DFT results

r2SCAN+rVV10 predicts that Sm5Th3Sb8 (R-3m) has an average volume per atom of 31.5 Å³ per atom.
r2SCAN+rVV10 gives MgTiTe (P3m1) a maximum local moment m_max of 0.85 μB, a μ0M of 0.03 T and an absolute DOS spin polarization at EF of 22 %.